Computed values

* CrSn2, (0001) slab, about 7 Å thick: GGA-PBE (remark: doubtful) spin polarization around the Fermi energy -8.03 %
* CoFe2 (Fmmm), (100) face, 4.2 Å film: GGA-PBEsol spin polarization around the Fermi energy -76.51 %, maximum site-projected spin moment 2.928 μB